Calculated properties

formula & space group & case & theory & remark & result & measured \\
\hline
Sr2CaPd4In3 & P-4m2 & neutral Pd vacancy (V(Pd)) (site 2 of 3), periodic cell with 30 atoms & r2SCAN & - & density of states within about 0.4 eV of the Fermi level 0.525 states/eV per atom & - \\
La2Rh4AgSb3 & P-4m2 & - & r2SCAN+rVV10 & - & density of states within about 0.4 eV of the Fermi level 0.569 states/eV per atom & - \\
MgO & P63mc & (11-20) surface, 6.5 Å film & r2SCAN & - & ionization energy 5.82 eV & MgO (Fm-3m): ionisation energy 6.7 eV (MIES) \\
GdVO4 & I41/amd & - & mTASK & - & largest spin moment on one atom 6.775 μB & - \\
Sn2AsTe & P-3m1 & neutral Sn-on-As antisite (site 1 of 2), 36-atom cell & PBEsol & - & density of states within about 0.4 eV of the Fermi level 0.421 states/eV per atom & - \\
Ca2NH (calcium nitride hydride) & R-3m & - & r2SCAN+rVV10 & - & formation energy -0.99 eV/atom & - \\
Cu2CdSiS4 & Pmn21 & Fe-on-Si substitution (Fe(Si)), sublattice concentration 1/4 & r2SCAN & - & lattice constant a 7.611 Å; lattice constant b 6.467 Å; lattice constant c 6.261 Å; mean distance from the doped site to its 4 nearest neighbours 2.248 Å; change in volume per atom 0.778 % & - \\
Ge3Bi2Te6 & Cm & Se-on-Te substitution (Se(Te)) (site 4 of 6), sublattice concentration 1/18 & r2SCAN & doubtful: it includes the strain energy of another functional's geometry & substitution energy -0.33 eV & - \\
Sr2HgPd4Sb3 & P-4m2 & - & r2SCAN & - & lattice constant a 4.691 Å; lattice constant c 10.60 Å; density 8.307 g/cm³; mean distance to the nearest neighbour 2.824 Å; mean distance from Hg to its 4 nearest neighbours 2.715 Å & - \\
AgRh3NiPt4 & Fmm2 & - & HSE06 & doubtful & formation energy -0.05 eV/atom & - \\
HfSSe & C2/m & sheet, 2 layers & LDA & - & ionization energy 5.99 eV & - \\
Ta2Nb4As3P3 & C2 & neutral As-on-Nb antisite (As(Nb)) (site 3 of 3), 36-atom supercell, referenced to the pure elements & PET-OMat-S+D3(BJ) (machine-learned potential) & - & formation energy 3.88 eV & - \\
Pt2NiAl4 & R-3m & (10-10) surface, 3.6 Å film & HSE06 & doubtful: it includes the strain energy of another functional's geometry & surface energy 1.80 J/m2 & - \\
CsClF2 & R-3m & I-on-Cl substitution (I(Cl)), sublattice concentration 1/8 & r2SCAN & - & lattice constant a 4.976 Å; lattice constant c 16.80 Å; mean distance from the doped site to its 2 nearest neighbours 2.098 Å; change in volume per atom 1.023 % & - \\
In5As2Sb3 & Imm2 & (100) facet, 9.0 Å thick layer & HISS & - & theoretical band gap 1.58 eV & bulk InAs0.4Sb0.6 (alloy, F-43m): optical gap 0.1 eV (298 K, approximate composition of gap minimum; may be raised by Moss-Burstein shift, optical absorption) \\
BaNiF6 & R-3m & (11-20) surface, 11.0 Å film & SG4 & - & electron affinity 6.97 eV & - \\
BaPbF6 & R-3 & - & PET-MAD-S 1.6 (machine-learned potential) & - & elastic constant C44 14.61 GPa; Poisson's ratio (Hill average) 0.267; longitudinal speed of sound in a polycrystal 3.385 km/s; transverse speed of sound in a polycrystal 1.909 km/s; elastic Debye temperature 255.8 K & - \\
Ni2Cu2Al3 & R3m & (11-20) surface, 6.7 Å film & r2SCAN & - & surface energy 1.49 J/m2 & - \\
Ag2ZnAsS4 & I-4 & neutral Zn vacancy, 32-atom cell & r2SCAN & - & mean outward shift of the defect site's first shell of neighbours -0.079 Å; largest shift of a host atom 0.287 Å & - \\
BaAgSbSe3 & P21/m & (110) facet, 11.3 Å thick layer & HISS+SOC & doubtful: it includes the strain energy of another functional's geometry & surface energy 0.33 J/m2 & - \\
RuPd2NiGe2 & P42/nmc & (100) surface, 7.3 Å film & HSE06 & - & work function 4.58 eV & - \\
Y2SSe2 & Immm & (010) surface, 11.2 Å film & r2SCAN & - & electron affinity 3.96 eV & - \\
Nb4Pt & Fmmm & neutral Nb-on-Pt antisite (Nb(Pt)), periodic cell with 35 atoms & r2SCAN & - & density of states within about 0.4 eV of the Fermi level 0.958 states/eV per atom & - \\
Pt2AuZn7 & P3m1 & - & r2SCAN & - & lattice constant a 4.288 Å; lattice constant c 10.20 Å & - \\
Ba2MgSO6 & Fm-3m & (110) facet, 11.0 Å thick layer & r2SCAN & - & surface energy 1.09 J/m2 & - \\
RbNaPb2As2 & P3m1 & - & r2SCAN & - & lattice constant a 4.294 Å; lattice constant c 12.04 Å & - \\
LaSc3O6 & R3 & - & PBEsol & - & transverse speed of sound in a polycrystal 3.807 km/s; elastic Debye temperature 545.9 K & - \\
Sn2Si4C3Ge3 & P1 & neutral C vacancy (next to 3 Si), 24-atom cell & r2SCAN+SOC & - & density of states within about 0.4 eV of the Fermi level 0.181 states/eV per atom & - \\
Al2PAs & Pmn21 & (100) facet, 3.9 Å thick layer & MS1 & - & electron affinity 3.55 eV & - \\
Bi2STeI2 & - & neutral S-on-Te antisite (S(Te)) in a sheet, periodic cell with 36 atoms & r2SCAN & doubtful & electron affinity 4.67 eV & - \\
YScNi2Zn & Imm2 & - & MACE-MPA-0 (machine-learned potential) & without LO-TO splitting & highest zone-center phonon frequency 212 cm-1 & - \\
NbRh2Al3 & - & (110)-oriented film, ~8 Å thick, indexed on the ordered crystal's axes, outermost Al replaced by Ag & PBEsol & - & density of states within about 0.2 eV of the Fermi level 0.672 states/eV per atom & - \\